* Cu3Si (copper silicide) (P4/mmm): DFT (LDA) mean density of states in a window of roughly ±0.4 eV centred on EF 0.295 states/eV per atom
* Zr8AgAuIn2 (C2/m), +3% biaxial strain in the (001) plane: DFT-PBEsol mean density of states in a window of roughly ±0.4 eV centred on EF 0.981 states/eV per atom, mean in-plane stress σ∥ (positive = tensile) 2.570 GPa
* BaMn2As2O (P4/mmm): AM05+U+SOC mean density of states in a window of roughly ±0.4 eV centred on EF 0.395 states/eV per atom, maximum local spin moment 4.101 μ_B, magnitude of the largest atomic orbital magnetic moment 0.001 μ_B
* ZrMo4VN6 (R3): DFT-HSE06 mean density of states in a window of roughly ±0.4 eV centred on EF 0.445 states/eV per atom
* ZrTi5O6 (zirconium titanium oxide) (P-62m): AM05 mean density of states in a window of roughly ±0.4 eV centred on EF 0.295 states/eV per atom, formation energy referenced to the P-62m phases of TiO and ZrO 24.72 meV per atom
* Mg2Pd3Sn intermetallic (C2/m): BEEF-vdW mean density of states in a window of roughly ±0.4 eV centred on EF 0.352 states/eV per atom
* Ca6InGaO2 (calcium indium gallium oxide) (Fm-3m): DFT (LDA) mean density of states in a window of roughly ±0.4 eV centred on EF 0.579 states/eV per atom
* Hf2AlSiGe (Cm): r2SCAN+SOC mean density of states in a window of roughly ±0.4 eV centred on EF 0.362 states/eV per atom, formation energy referenced to the Immm phases of Hf2AlSi2 and Hf2AlGe2 5.330 meV per atom
* Co4NiPtGa6 intermetallic (I4/mmm), at 10 GPa: DFT-PBEsol mean density of states in a window of roughly ±0.4 eV centred on EF 0.406 states/eV per atom
* Nb2VAu2 (Fmmm): DFT-PBEsol (remark: doubtful: it relaxed to a cell whose proportions differ from the given one's by over 8%) mean density of states in a window of roughly ±0.4 eV centred on EF 0.726 states/eV per atom
* GaBNSb (Cm): HISS mean density of states in a window of roughly ±0.4 eV centred on EF 0.060 states/eV per atom
* Ca4MnFeN4 (Cm): AM05 (remark: not the ground state) mean density of states in a window of roughly ±0.4 eV centred on EF 0.498 states/eV per atom, spin polarization near the Fermi level 22.19 %, maximum local spin moment 1.611 μ_B